Simulation summary

## Ce-substituted ZrO<sub>2</sub> (monoclinic, P21/c) with a Ce cation fraction of 6.25%, stress-free, Zr<sub>30</sub>Ce<sub>2</sub>O<sub>64</sub> SQS supercell, one configuration
r²SCAN+rVV10 results
mass per unit volume: 5.903 g cm⁻³
effective frequency of the polar lattice vibrations: 340 cm^-1

## amorphous In-Ga-Zn oxide (In:Ga:Zn = 1:4:1), O atom (bonded to 1 In, 1 Ga and 1 Zn; 3.36 Å from the defect) at an O vacancy (charge 0; the missing O was bonded to 1 In and 2 Ga; nearest metals In at 1.1 Å, Ga at 1.5 Å, Ga at 3.2 Å, Ga at 3.3 Å and Ga at 3.4 Å)
DFT-r2SCAN results
remark: such values missed their lab check; a learned potential made the glass; includes a lasting rearrangement of the glass
¹⁷O quadrupolar coupling constant C_Q: 3.84 MHz
electric-field-gradient (EFG) asymmetry η: 0.66